Simulation summary

Calculations on an F atom (bonded to 2 Hf of the surface) of reacted F2 (split into 2 × F (on Hf)) on clean m-HfO2(001) (surface concentration Γ = 0.95 nm⁻²) with PBEsol ΔSCF on r2SCAN+rVV10 geometries (remark: not checked against measurements; the surface is metastable, as it has a lower form; other products may be lower) yield a F 1s BE shift (reference: F attached to F in F2 vapor) of -5.79 eV.
Calculations on an F atom (in F3Nb; bonded to Nb; one of 3 alike) of the adsorbed product of the step O-H* + O-NbF4* → (O)2NbF3* + HF (earlier: NbF5 monomer binds at O-H and loses F as HF) on amorphous SiO2 with 4.1 OH per nm² (coverage 0.69 per nm²) with HSE06 ΔSCF on r2SCAN+rVV10 geometries (remark: not checked against measurements; one small patch, and a learned potential made the glass; the surface is metastable, as it has a lower form; the product may have lower forms) yield a F 1s CLS relative to gas-phase NbF5 (F bonded to Nb, averaged over 5 atoms) of -1.90 eV.